DFT results

[r²SCAN+rVV10] bare Ru(0001), reaction [C4H11O3Si]H* + Hf(NMe2)4 → [C4H11O3Si]Hf(NMe2)3* + HNMe2 (Hf(NMe2)4 = tetrakis(dimethylamido)hafnium) at a full inhibitor layer of butyltrihydroxysilane (bound by Si(nBu)(OH)3 → SiC4H11O3* + ½ H2; 5.1 per nm²), 1.57 nm² cell (remark: not checked against measurements; an unconfirmed saddle): transition-state energy referenced to the reactants at infinite separation = 0.94 eV, activation energy from the adsorbed state = 1.62 eV
[optB88-vdW//r²SCAN+rVV10] bare W(110) slab, reaction [C4H9S]* + Mo(C6H6)2 → [C4H9S]Mo(C6H6)* + C6H6 at a full inhibitor layer of butanethiol (bound by BuSH → C4H9S* + ½ H2; 6.1 per nm²), supercell area of 1.48 nm² (remark: not checked against measurements; a structure isn't fully relaxed; from a constrained structure, not a true saddle): transition-state energy referenced to the reactants at infinite separation = 8.74 eV
[rev-vdW-DF2//r²SCAN+rVV10] bare Cu(111) slab, reaction Hf(MeCp)2Me2 → Hf(MeCp)2Me* + Me* (Hf(MeCp)2Me2 = dimethylbis(methylcyclopentadienyl)hafnium) at a full inhibitor layer of butanethiol (bound by BuSH → C4H9S* + ½ H2; 6.1 per nm²), less one molecule per cell,, supercell area of 1.48 nm² (remark: not checked against measurements; a higher saddle may lie on the way; a surface atom is drawn up, over an unknown barrier; from a constrained structure, not a true saddle; its electronic state is in doubt; the inhibitors move aside, over an unknown barrier): transition-state energy referenced to the reactants at infinite separation = 2.72 eV, activation energy from the adsorbed state = 3.27 eV, change in transition-state energy on inhibition, inhibited minus uninhibited, most favourable site on each surface = 2.74 eV
[optB88-vdW//r²SCAN+rVV10] OH-terminated monoclinic HfO2(-111) (2.3 terminal and 2.3 bridging OH nm⁻²), reaction MoCl5 → MoCl4* + Cl* at a full inhibitor layer of aniline (bound by aniline + OH* → C6H6N* + H2O; 4.6 per nm²), supercell area of 1.31 nm² (remark: not checked against measurements; from a constrained structure, not a true saddle): transition-state energy referenced to the reactants at infinite separation = 5.52 eV, activation energy from the adsorbed state = 6.27 eV, change in transition-state energy on inhibition, inhibited minus uninhibited, most favourable site on each surface = 8.24 eV
[rev-vdW-DF2//r²SCAN+rVV10] bare TiN(100), reaction Ru(tmm)(CO)3 → Ru(tmm)(CO)2* + CO* (Ru(tmm)(CO)3 = tricarbonyl(trimethylenemethane)ruthenium) at a full inhibitor layer of 1,3-dimethylimidazol-2-ylidene (bound by IMe → C5H7N2* + ½ H2; 3.4 per nm²), 1.78 nm² cell (remark: not checked against measurements; an unconfirmed saddle; its electronic state is in doubt): transition-state energy referenced to the reactants at infinite separation = 0.68 eV, activation energy from the adsorbed state = 1.27 eV, change in transition-state energy on inhibition, inhibited minus uninhibited, most favourable site on each surface = 0.98 eV
[optB88-vdW//r²SCAN+rVV10] OH-terminated α-cristobalite SiO2(101) (single silanols, 4.9 OH/nm²), reaction O-H* + HfCl4 → O-HfCl3* + HCl at a full inhibitor layer of (dimethylamino)trimethylsilane (bound by SiMe3(NMe2) + H* → SiC3H9* + C2H7N; 2.5 per nm²), less one molecule per cell,, supercell area of 1.63 nm² (remark: not checked against measurements; from a constrained structure, not a true saddle): transition-state energy referenced to the reactants at infinite separation = -0.57 eV, activation energy from the adsorbed state = 0.63 eV, change in transition-state energy on inhibition, inhibited minus uninhibited, most favourable site on each surface = 0.23 eV
[rev-vdW-DF2//r²SCAN+rVV10] native oxide of molybdenum, modeled as amorphous MoO3 with 4.1 OH per nm², reaction O-H* + MoCl5 → O-MoCl4* + HCl at a full inhibitor layer of (dimethylamino)trimethylsilane (bound by SiMe3(NMe2) + H* → SiC3H9* + C2H7N; 2.7 per nm²), less one molecule per cell,, supercell area of 1.46 nm² (remark: not checked against measurements; from a constrained structure, not a true saddle; one patch of a glass that a learned potential made; the products lie above the transition state): transition-state energy referenced to the reactants at infinite separation = -0.39 eV, change in transition-state energy on inhibition, inhibited minus uninhibited, most favourable site on each surface = -0.18 eV
[ωB97M-V//r²SCAN+rVV10] amorphous Al2O3 with 7.2 OH per 100 Å² of surface, reaction O-H* + AlMe2(OiPr) → O-AlMe2* + iPrOH (AlMe2(OiPr) = isopropoxodimethylaluminium) at a full inhibitor layer of aniline (bound by aniline + OH* → C6H6N* + H2O; 4.5 per nm²), less one molecule per cell,, supercell area of 1.11 nm² (remark: not checked against measurements; one patch of a glass that a learned potential made; the slab has a lower form; the top may be a constrained point on the way into the layer): transition-state energy referenced to the reactants at infinite separation = -0.11 eV, change in transition-state energy on inhibition, inhibited minus uninhibited, most favourable site on each surface = 2.22 eV